With RPBE, we obtain for a lone Sb adatom at a step of Ni(100) whose edge runs along a close-packed row (remark: not checked against measurements) a step-foot adsorption energy, E_ads = E(slab+atom) − E(slab) − E(atom) of -4.194 eV.
Calculations on a single Pd adatom on uncoated TaC(100) with r²SCAN+rVV10 yield a nearest C neighbor distance at the minimum-energy binding site of 1.97 Å, a height above the topmost atom of the clean surface at the most stable adsorption site of 1.83 Å, an atoms-in-molecules (AIM) charge at the lowest-energy site of -0.30 e and an abs(μ_spin) on the adatom (Hirshfeld, lowest site) of 0.00 μ_B.
With r²SCAN+rVV10, we obtain for the RuO2/o-Hf0.5Zr0.5O2/RuO2 stack in short circuit ((001)-oriented Pca2_1 film, O-terminated (100) electrodes) (8 cation planes thick, ordered alloy, rutile RuO2 strained to fit the film, abrupt single-domain model, polarization counted from cubic fluorite, with 1/2 H added for each outermost cation at its top interface, polarized away from the top interface, planes counted from the interface that the polarization points away from) (remark: not checked against measurements) an avg. cation Bader charge, cation plane no. 7 of 2.66 e and an avg. cation Bader charge, cation plane no. 8 of 2.62 e.
Calculations on a Ga atom (bonded to 4 O at 1.82 to 1.95 Å) in amorphous indium-gallium oxide (1:1 In:Ga) (defect-free, quenched sample 5) with r2SCAN (remark: such values missed their lab check; a learned potential made the glass) yield a ⁷¹Ga quadrupole coupling C_Q (eQV_zz/h) of 25.3 MHz and a η (EFG) of 0.39.
With PBEsol ΔSCF on r²SCAN geometries, we obtain for an Al atom (bonded to 3 O at 1.85 to 1.90 Å and 1 Ta at 2.71 Å; 2.4 Å into the amorphous Al2O3 from the electrode's outer plane) in a stack of TaN(001)/a-Al2O3/TaN(001) stack (remark: atoms' shifts narrowly missed their lab check; one small model of the interface; the stack has a lower, rebuilt form; the oxide's binding energies are probably too high) a Fermi-level-referenced Al 2p binding energy (calibrated with one measured line) of 74.78 eV.
With rev-vdW-DF2, we obtain for the reaction H2* + Cl* → HCl* + H* on Si-terminated CoSi2(111) precovered with 9.9 Cl per nm² (1.12 nm² cell) (remark: the layer has a lower arrangement that the search missed; the barrier may be too high, as the path starts above the reactants' lowest state; may include a further rebuilding of the surface) a length of the breaking H-H bond at the TS of 0.80 Å, a H–Cl distance in the transition state, forming bond of 2.04 Å, a magnitude of the imaginary vibrational wavenumber at the saddle point, slab kept rigid of 51 cm-1, a q_ads(TS), net Bader charge of -0.51 e and a zero-point energy correction to the forward activation energy of 0.08 eV.
With PBEsol ΔSCF on r²SCAN+rVV10 geometries, we obtain for a Ta atom (in Cl4Ta; bonded to 4 Cl, and to 2 N of the surface) of reacted TaCl5 (split into Cl4Ta (on Al and N) and Cl (on Al)) on clean (10-10)-oriented AlN surface (coverage 1.08 per nm²) (remark: its lab check passed, but had no case like this; its calibration, in a metal, may not carry over; other products may be lower; less sure for a transition metal in a compound) an EB(Ta 4f7/2) (adsorbate-free surface E_vac = 0, calibrated to one experimental line) of 30.34 eV.
Calculations on a Hf atom (bonded to 7 O at 2.04 to 2.50 Å; bonded to the added O; 3.2 Å into the amorphous HfO2 from the electrode's outer plane) at interstitial O (1.4 Å outside the electrode's outer plane) in a stack of amorphous HfO2 between W(110) electrodes with 6.2 more O per nm² with r2SCAN (remark: one small model of the interface; the stack has a lower, rebuilt form) yield a q_Bader(Hf) in the ground state of 2.71 e and an increase in electron population on the core-hole atom from states within about 1 eV of the Fermi energy of 0.46.
Calculations on a N_i center in zircon-type hafnium silicate with r2SCAN (remark: the spin is unsure; a lower state may be missing; this charge state isn't settled) yield a N site-projected magnetic moment inside the PAW augmentation sphere, defect charge +4 of 0.31 μ_B and a N site-projected magnetic moment inside the PAW augmentation sphere, defect charge 0 of 0.44 μ_B.
With PBEsol on HSE06 geometries, we obtain for vanadium on the Hf site in m-hafnium oxide (charge -1, spin 1, about C1 symmetry, nucleus: Hf with 7 O at 2.07 to 2.26 Å, 3.39 Å from the atom with the most spin, mean of 2 alike) (remark: hardly checked against measurements for such a metal; the isotropic part lacks core polarization) an A_iso(¹⁷⁷Hf) of 4.61 MHz and a ¹⁷⁷Hf anisotropic hyperfine parameter b (A∥ = a + 2b) of 0.18 MHz.
With r2SCAN, we obtain for P-substituted Si3Ge (P-4m2 host, 1.04% P occupancy of the Si sites, 3.8×10²⁰ dopants per cm³) (ordered alloy, periodic array of neutral dopants, site beside 4 Si, at the undoped r2SCAN lattice, site symmetry -42m, no spin-orbit coupling) (remark: not checked against measurements; another form is close in energy, and other methods may prefer it; the sampled k-points may miss some valleys) an εF − εc of 0.298 eV.
Calculations on a Zn atom (bonded to 5 O; 3.50 Å from the defect) at interstitial H (charge -1; as H on metal; nearest metals Ga at 1.7 Å, Zn at 1.8 Å, Ga at 2.2 Å, Zn at 3.0 Å and Ga at 3.1 Å) in amorphous gallium-zinc oxide (2:1 Ga:Zn) with r2SCAN (remark: such values missed their lab check; a learned potential made the glass; usually not the lowest form at this charge) yield a ⁶⁷Zn quadrupolar coupling constant C_Q of 23.0 MHz and a η (EFG) of 0.81.
With RPBE-D3//r²SCAN+rVV10, we obtain for GaMe3 adsorbed on α-quartz SiO2(0001) with 9.7 F per nm² (coverage 0.70 per nm², intact) (remark: not checked against measurements) an energy of adsorption, negative when adsorption is favorable of -0.26 eV.
Calculations on the reaction AlH(CH3)2* → Al(CH3)2* + H* on Al-terminated θ-CuAl2(001) precovered with 1.1 iPr-amd per nm² (1.83 nm² cell, iPr-amd: N,N'-diisopropylacetamidinate) with r²SCAN+rVV10//rev-vdW-DF2 (remark: the same calculation in rev-vdW-DF2 missed its lab check on clean surfaces' barriers; the clean surface's cell may differ in width) yield a ΔΔE_TS (covered − clean, each vs. gas phase) of 0.01 eV.
Calculations on the C_Ni–O_Ni defect pair, with both C and O off-center, in nickel monoaluminide [Pm-3m] (CsCl type structure, 108-site supercell, 2.79 Å apart, on lattice sites 4.05 Å apart, sharing 2 host neighbours, C beside 1 Ni and 4 Al, O beside 4 Al and 1 Ni) with r2SCAN yield a relaxation volume change ΔV_rel on pairing of 0.6 Å3, a greatest distance moved by a host atom of 0.33 Å, a Bader charge on C of -2.42 e, a d_min(C-Ni) of 1.93 Å, a distance of the carbon atom from its nominal lattice position of 1.20 Å and a Bader charge on O of -1.70 e.
Calculations on polar orthorhombic (Pca21) HfO2 with La on 12.5% of the cation sites and compensating vacancies on 3.12% of the O sites, with the dopants filling adjacent cation planes in turn, normal to the polar phase's a axis (stress-free, Hf28La4O62 cell, lowest unconstrained path found for polarization reversal in 32 formula units) with r²SCAN+rVV10 yield a V‡ per cation site of 34.89 Å3 and a computed VBM–CBM gap (at the transition state) of 4.37 eV.
Calculations on a Cd_Sn center in rutile tin dioxide (in its lowest form at each charge) with DD-r²SCAN (remark: not checked against measurements) yield an ε(0/-) − Ev of 1.47 eV, a d(ET − EV)/dp, 0/-1 level of 16 meV/GPa and a pressure coefficient of EC − ε(0/-1) of 38 meV/GPa.
Calculations on the intermediate in the aqueous cleavage of the Ti-N bond of TiF3-NH2 (a cluster model of the oxidised surface of a nitride of Ti) by HCl (3 further explicit waters, etchant at 1 mol/L, its parts already together, a path on which the metal first binds the new group; at this point: with the bond whole and a new group other than water on the metal) with ωB97M-V/SMD//B3LYP-D4 yield a WBI of the Ti–N bond to the leaving group of 0.37, an IAO partial charge of the central Ti of 1.52 e and an IAO partial charge of the leaving nitrogen atom of -0.77 e.
Calculations on the fifth intermediate in the aqueous cleavage of the Si-N bond of Si(NH2)2(OH)-NHSiH3 (a cluster model of silicon nitride) by HF with acetic acid (3 further explicit waters, etchant at 1 mol/L, its parts already together, associative path; at this point: adduct) with ωB97M-V/SMD//B3LYP-D4 yield a WBI of the Si–N bond to the leaving group of 0.43, an IAO partial charge of the central Si of 1.81 e, an IAO partial charge of the leaving nitrogen atom of -0.94 e and a Si-F WBO (newly formed bond) of 0.48.
Calculations on the sublimation Nb2(C3H9NSi)2(NMe2)6(s) → Nb2(C3H9NSi)2(NMe2)6(g) (C3H9NSi has SMILES C[Si](C)(C)[N-2]) (molecular crystal, space group P-1, 6 formula units per primitive cell, hypothetical packing copied from the Ta analogue) with r²SCAN+rVV10//rev-vdW-DF2 (remark: the same calculation in rev-vdW-DF2 missed its lab check on differences between like compounds) yield a sublimation energy excluding zero-point and thermal contributions of 143.4 kJ mol⁻¹ and an estimated sublimation enthalpy ΔH_sub at 298 K (static ΔE_sub − 2RT) of 138.5 kJ mol⁻¹.
With r²SCAN on HSE06 geometries, we obtain for the H_i–Ge_Y pair in bixbyite yttrium oxide (charge +1, spin 1/2, on the Y site with 6 O at a mean 2.28 Å, about C1 symmetry, nucleus: Ge with 3 O at 1.81 to 1.85 Å, part of the defect and with the most spin) (remark: this charge is never the stable one) a nuclear quadrupole coupling constant CQ of ⁷³Ge of -20.1 MHz and a spin density integrated over the atom's Voronoi cell of 0.334 electrons.
With r²SCAN molecular dynamics, we obtain for the recoil ejection of SiO2 from the surface of Si0.5Ge0.5(100)-(2×1) with one H on each dimer atom, then O added at 1.6 per nm² (kick along the outward normal to the group SiO2 as a whole with ligands that it shared with its neighbours, which has 1 Si-Si, 1 Si-Ge and 2 O-Si bonds to the surface and whose Si lies 2.70 Å below the highest atom, 1.22 nm² cell at 0 K, one trajectory after a recoil of 13.35 eV, the departing fragment being the kicked atoms with any ligands that hung on them, less any that have broken away) a m_sph of the departing fragment at t = 102.41 fs of 0.00 μ_B, a m_sph of the departing fragment at t = 127.91 fs of 0.00 μ_B, a m_sph of the departing fragment at t = 160.91 fs of 0.17 μ_B, a m_sph of the departing fragment at t = 220.91 fs of 0.00 μ_B, a m_sph of the departing fragment at t = 222.41 fs of 0.00 μ_B and a m_sph of the departing fragment at t = 223.91 fs of 0.00 μ_B.
With r²SCAN+rVV10, we obtain for the ligand transfer F* + HI → I* + HF, which hands I to the added Zr atom (originally bonded to 6 F) on β-phase ZrF4(100) with a single added ZrF4 unit (1.54 nm² cell) (remark: this method missed its lab check on barriers) a forward activation barrier starting from the adsorbed reactant of 0.35 eV, a TS energy relative to separated reactants of 0.00 eV, a transition-state energy relative to the adsorbed products of 0.19 eV and an overall activation energy with desorption included, taken as the largest climb from any state to a later one of 0.75 eV.
With r²SCAN+rVV10, we obtain for isolated Ti_ad on Rh(111) (biaxial tension, ε = 3%) (remark: this method missed its lab check on metal adatoms; the slab's magnetism may be an artefact) an adatom adsorption energy, E_ads = E(slab+atom) − E(slab) − E(atom) of -6.344 eV.
Calculations on solid Al2(OSiMe3)2Cl4 (molecular crystal, space group P21/c, 2 formula units per primitive cell) with PBE0-D4//rev-vdW-DF2 (remark: the same calculation in rev-vdW-DF2 missed its lab check on differences between like compounds; melting and decomposition are ignored; this method overstates metal-organics' vapor pressures, on average over tenfold) yield a vapour pressure at 25 °C expressed as log₁₀(p/Pa) of -0.6 and a vapour pressure at 50 °C expressed as log₁₀(p/Pa) of 0.8.
Calculations on an Ni atom dissolved interstitially in amorphous Ta3N5 (charge +2, Fermi level at mid-gap, mean over cells' lowest sites) with HSE06 on r²SCAN geometries (remark: not checked against measurements; a learned potential made the glass) yield an E_sol vs. isolated Ni atom of -4.82 eV.
With r²SCAN-D4/SMD//B3LYP-D4, we obtain for the aqueous cleavage of the Zr-O bond of ZrF3-OZr(OH)3 (a cluster model of ZrO2) by acid hydrolysis with H3O⁺ (3 further explicit waters, etchant at 1 mol/L, hydrolysis) (remark: this method missed its lab check; includes the metal's uptake of water; the metal may hold too few waters; forms with a further bridge, which can be much lower, were left out) a ΔG(separated reactants → reactant complex) at 25 °C of -115.0 kJ mol⁻¹.
With LAK on r²SCAN geometries, we obtain for an O atom (bonded to 2 In and 1 Zn; 3.31 Å from the defect) at an O vacancy (charge 0; the missing O was bonded to 2 In and 1 Ga; nearest metals In at 1.4 Å, Ga at 1.8 Å, In at 2.9 Å, In at 3.3 Å and Zn at 3.5 Å) in amorphous InGaZnO_x (In/Ga/Zn molar ratio 3/1/1) (remark: such values missed their lab check; a learned potential made the glass; includes a lasting rearrangement of the glass) a ¹⁷O C_Q of 4.17 MHz.
With PBE0-D3(BJ)//ωB97X-D3(BJ), we obtain for the gas-phase abstraction SiH(N(CH3)2)3 + NH2 → Si(N(CH3)2)3 + NH3 (remark: the same calculation in ωB97M-V missed its lab check on activation energies) a H(TS) − H(separated reactants) at 298 K on the doublet (S = 1/2) surface of -4.1 kJ mol⁻¹.
Calculations on the reaction SiH2Cl2(g) → SiH2Cl* + Cl* (dissociative adsorption; SiH2Cl goes to the Ge atom and Cl to the B atom) at the two atoms of one dimer (bare Ge and bare B) on otherwise hydrogen-terminated Ge(001) 2x1 surface (2.56 nm² cell) with HSE06-D3(BJ)//r²SCAN+rVV10 (remark: r2SCAN+rVV10 missed its lab check on barriers) yield a surface reaction barrier from the adsorbed reactant, E_act of 0.46 eV, a transition state energy with respect to the isolated reactants of -0.08 eV and an overall kinetic barrier (largest cumulative energy climb between any state and a later one) of 0.46 eV.
With ωB97M-V//ωB97X-D3(BJ), we obtain for the formation of PtH(SiCl3)Cl2(CO)2 from PtCl2(CO)2 and SiHCl3 by gas-phase oxidative addition (remark: this method missed its lab check on activation energies) a Δ‡H at 298 K (singlet PES, referenced to separated reactants) of 99.8 kJ mol⁻¹.
With LAK on r²SCAN+rVV10 geometries, we obtain for Ru-doped 2H-MoSe2 (P63/mmc) with 4.17% of Mo sites substituted (6.7×10²⁰ cm⁻³) (bulk layered crystal, periodic array of neutral dopants, at the undoped r2SCAN+rVV10 lattice, site symmetry mm2, no spin-orbit coupling) (remark: not checked against measurements; another form is close in energy, and other methods may prefer it) a CB group velocity divided by that of the pristine host, corrected for supercell folding and taken at the level one electron per impurity atom would reach of 0.98, an unfolded CB spectral weight at EF assuming 1 e⁻ per dopant of 76 %, a fraction of conduction-band weight on ruthenium at the level one electron per dopant would fill to of 2.7 % and a conduction-band character from the original atom on the dopant site before substitution, at the one-electron-per-dopant Fermi level of 3.1 %.